Simulation summary

a-InGaZnO4 at a surface coverage of 6.9 OH/nm², reaction O-H* + In(NMe2)3 → O-In(NMe2)2* + HNMe2 (first ligand exchange), simulation box cross-sectional area: 1.16 nm2; r²SCAN+rVV10 (remark: one patch of a glass that a learned potential made); In–O interatomic distance for the new bond in the product structure: 2.17 angstrom